Calculated properties

F4 O2 Re1 Tl1 (P-421m, #113) / r²SCAN+rVV10 / conduction-band effective mass parallel to the ab plane 9.3 m_0
Al1 Be1 Na3 O8 Si2 (P21212, #18) / r2SCAN meta-GGA / electron effective mass along a 0.49 m_0 / effective electron mass in the b direction 0.51 m_0 / electron effective mass along the c axis 0.51 m_0
Al2 Ca1 Te4 (P4/nbm, #125) / r²SCAN+rVV10 / conduction-band effective mass parallel to the ab plane 0.33 m_0 / electron effective mass along the c axis 0.24 m_0
LiCuSnS3 (P21/m) / r2SCAN meta-GGA / effective electron mass in the b direction 0.27 m_0 / m_e* at 6° from [10−1] 1.3 m_0 / m_e* at 15° from [101] 1.8 m_0
I3 K1 Tl2 (Immm, #71) / r²SCAN+rVV10 / effective electron mass in the b direction 0.31 m_0 / electron effective mass along a 0.50 m_0 / electron effective mass along the c axis 0.78 m_0
Ag3 Na3 Sb2 (R-3m, #166) / r²SCAN+rVV10 / conduction-band effective mass parallel to the ab plane 0.19 m_0 / electron effective mass along the c axis 0.48 m_0
ordered VBr0.5Cl1.5 (C2/m, #12) / r²SCAN+U+rVV10 / effective electron mass in the b direction 1.6 m_0 / electron effective mass along the c axis 3.0 m_0
Ac1 Br2 H1 O1 (P21/m, #11) / r²SCAN+rVV10 / m_e* at 22° from a 0.57 m_0 / effective electron mass in the b direction 0.68 m_0 / electron effective mass along [101] 0.70 m_0